bare α-Al2O3(0001), surface Al atom (bonded to 3 O, and to Ru of the adsorbate; 0.5 Å above the adsorbate-free surface's top heavy atom) beside intact adsorbed RuCp2, coverage 0.73 per nm² by r2SCAN ΔSCF on r2SCAN+rVV10 geometries (remark: its lab check passed, but had no case like this) => ΔBE(Al 2p3/2) vs. the substrate peak -0.46 eV, Al 2p3/2 XPS shift due to initial-state effects, measured from the substrate's own peak -0.27 eV, screening component of the substrate-referenced aluminum 2p3/2 binding-energy shift -0.19 eV